Calculated properties

formula  symmetry  system  theory  remark  result
RhInBi  F-43m  (110) surface, 16.0 Å film  DFT-PBEsol  -  density of states N(E) averaged over approximately EF ± 0.2 eV 0.487 states/eV per atom
OsOCl2  Immm, no. 71  freestanding sheet, 1 layer  BEEF-vdW  -  density of states N(E) averaged over approximately EF ± 0.2 eV 0.225 states/eV per atom
BaRuPtO6  P312, no. 149  -  DFT-HSE06  -  density of states N(E) averaged over approximately EF ± 0.2 eV 0.278 states/eV per atom; degree of spin polarisation around EF 99.99 %; highest spin moment of any atom 1.502 μ_B
ScAgSn(11-20) surface  P-6m2, no. 187  11.7 Å film  vdW-DF  -  density of states N(E) averaged over approximately EF ± 0.2 eV 0.793 states/eV per atom
Ti3Cr2N5(001) surface  Immm, no. 71  14.6 Å film  MS-PBEl  -  density of states N(E) averaged over approximately EF ± 0.2 eV 0.334 states/eV per atom; degree of spin polarisation around EF -30.85 %; highest spin moment of any atom 2.492 μ_B
Ti2MnFe  P4/mmm  (110) surface, 8.3 Å film  DFT-r2SCAN  doubtful  density of states N(E) averaged over approximately EF ± 0.2 eV 0.924 states/eV per atom; degree of spin polarisation around EF -42.49 %; highest spin moment of any atom 3.419 μ_B
HfCoSi  P4/nmm, no. 129  -  DFT-r2SCAN  -  density of states N(E) averaged over approximately EF ± 0.2 eV 0.646 states/eV per atom
Mg3YZn3(0001) surface  P63/m, no. 176  11.4 Å film  N12-SX  -  density of states N(E) averaged over approximately EF ± 0.2 eV 0.406 states/eV per atom
Ti2SiAsTe2  P-4m2, no. 115  freestanding sheet, 2 layers  r2SCAN-L  -  density of states N(E) averaged over approximately EF ± 0.2 eV 0.347 states/eV per atom
MgAuZn2  I-4m2  (100) surface, 12.2 Å film  DFT-HSE06  -  density of states N(E) averaged over approximately EF ± 0.2 eV 0.230 states/eV per atom
Rh2Pd13  P-1  (001) surface, 7.6 Å film  HISS  -  density of states N(E) averaged over approximately EF ± 0.2 eV 0.377 states/eV per atom; degree of spin polarisation around EF -54.73 %; highest spin moment of any atom 1.814 μ_B
TaPd3(001) surface  Pmmn, no. 59  14.5 Å film  DFT-HSE06  -  density of states N(E) averaged over approximately EF ± 0.2 eV 0.374 states/eV per atom
Au2ZnGa2(0001) surface  P-3m1, no. 164  5.3 Å film  TASK  -  density of states N(E) averaged over approximately EF ± 0.2 eV 0.436 states/eV per atom
InSn  Pmmn  -  OFR2  -  density of states N(E) averaged over approximately EF ± 0.2 eV 0.475 states/eV per atom; Fermi-surface average of vF 10.57 10⁵ m/s
LaIrGa3(100) surface  I4mm, no. 107  4.3 Å film  BLYP  doubtful  density of states N(E) averaged over approximately EF ± 0.2 eV 0.933 states/eV per atom
YbZnSn  P63mc, no. 186  -  optB86b-vdW  doubtful  density of states N(E) averaged over approximately EF ± 0.2 eV 0.136 states/eV per atom
Co3CuAl4(110) surface  P4/mmm, no. 123  8.0 Å film  DFT-r2SCAN  -  density of states N(E) averaged over approximately EF ± 0.2 eV 0.560 states/eV per atom
BaMg2Ag2Ga2(10-11) surface  R-3m, no. 166  7.8 Å film  r2SCAN+SOC  -  density of states N(E) averaged over approximately EF ± 0.2 eV 0.535 states/eV per atom
PtIn2(101) surface  I4/mcm, no. 140  4.2 Å film  DFT-PBEsol  -  density of states N(E) averaged over approximately EF ± 0.2 eV 0.655 states/eV per atom
Hf6MoAl(100) surface  I4/mmm, no. 139  4.5 Å film  DFT-r2SCAN  -  density of states N(E) averaged over approximately EF ± 0.2 eV 1.008 states/eV per atom
TiWB2(110) surface  Amm2, no. 38  4.4 Å film  WC  -  density of states N(E) averaged over approximately EF ± 0.2 eV 0.670 states/eV per atom
KRh2P2(100) surface  I4/mmm, no. 139  5.8 Å film  r2SCAN+D3(BJ)-ATM  -  density of states N(E) averaged over approximately EF ± 0.2 eV 0.673 states/eV per atom
Nb2Mo(100) surface  I4/mmm, no. 139  8.0 Å film  DFT-r2SCAN  -  density of states N(E) averaged over approximately EF ± 0.2 eV 0.939 states/eV per atom
MgSc2O(11-20) surface  R3m, no. 160  9.6 Å film  v2-sregTM  -  density of states N(E) averaged over approximately EF ± 0.2 eV 0.940 states/eV per atom
MoPt5  P-62m, no. 189  -  DFT-PBEsol  -  density of states N(E) averaged over approximately EF ± 0.2 eV 1.184 states/eV per atom; modulus of rigidity (Hill average) 76.82 GPa; E_Hill 212.2 GPa; elastic stiffness coefficient c11 445.6 GPa; elastic stiffness coefficient c12 219.4 GPa; elastic stiffness coefficient c13 222.7 GPa
IrNiCu2  P4mm, no. 99  -  DFT-r2SCAN  -  density of states N(E) averaged over approximately EF ± 0.2 eV 0.996 states/eV per atom; Fermi-surface average of vF 2.874 10⁵ m/s
TiVO4(110) surface  C2221, no. 20  9.2 Å film  WC  -  density of states N(E) averaged over approximately EF ± 0.2 eV 0.305 states/eV per atom; degree of spin polarisation around EF 98.66 %; highest spin moment of any atom 1.547 μ_B
TaSe2  P-6m2  sheet, 1 layer  DFT (LDA)  -  density of states N(E) averaged over approximately EF ± 0.2 eV 0.844 states/eV per atom
Rh2Cu5(001) surface  C2/c, no. 15  10.0 Å film  DFT-HSE06  -  density of states N(E) averaged over approximately EF ± 0.2 eV 0.354 states/eV per atom
CaScBi2(11-20) surface  R-3m, no. 166  12.7 Å film  DFT-HSE06  -  density of states N(E) averaged over approximately EF ± 0.2 eV 0.351 states/eV per atom
Co4Ni  Immm, no. 71  -  DFT-r2SCAN  -  density of states N(E) averaged over approximately EF ± 0.2 eV 0.860 states/eV per atom; degree of spin polarisation around EF -70.37 %; highest spin moment of any atom 1.892 μ_B
TaWMo4(100) surface  Cmmm, no. 65  4.5 Å film  DFT-r2SCAN  -  density of states N(E) averaged over approximately EF ± 0.2 eV 0.994 states/eV per atom